Formula	System	Functional	Remark	Result
the transition state of the gas-phase ligand exchange Ir(acac)(CO)2 + GeH4 → IrH(CO)2 + GeH3OC(CH3)(CHC(CH3)(O))	singlet path; acac: acetylacetonate	ωB97X-D3(BJ)	-	length of the breaking Ir–O bond 2.10 Å; Mayer bond order (MBO) of the Ir–O bond being broken 0.37; length of the breaking Ge–H bond 1.81 Å; Mayer bond order (MBO) of the Ge–H bond being broken 0.40; d(Ir–H) of the forming bond 1.71 Å; Mayer bond order (MBO) of the Ir–H bond being formed 0.48
IrH(PF3)3 + N2O → IrH(O)(PF3)3 + N2 (O transfer, gas phase)	-	ωB97X-D3(BJ)	a species has a lower, rearranged form; a species is a high-lying triplet, not what would really form	newly formed Ir–O bond distance in product 1 1.86 Å; Mayer bond index for the Ir-O bond formed in the first product 1.28; Hirshfeld stockholder charge on the first product's iridium atom -0.07 e
transition state of the gas-phase protolysis Ir(hfac)(CO)2 + N2H4 → Ir(NH2NH)(CO)2 + Hhfac	singlet path, step 1 of 2; Hhfac: hexafluoroacetylacetone (enol), hfac: hexafluoroacetylacetonate	ωB97X-D3(BJ)	-	Ir-O internuclear distance for the bond broken in going from reactants to products 2.39 Å; bond order (Mayer) of the Ir–O bond broken on going from reactants to products 0.10; H-N internuclear distance for the bond broken in going from reactants to products 1.03 Å; bond order (Mayer) of the H–N bond broken on going from reactants to products 0.91; d(Ir–N) for the bond formed by the reaction 2.10 Å; MBO(Ir–N) for the bond formed during the reaction 0.86